DFT results

When K4AgAuSbAs (Cm) (-0.75% biaxial strain in the (001) plane) is calculated with PBEsol+D3, the mean electron mass is 0.31 m_e.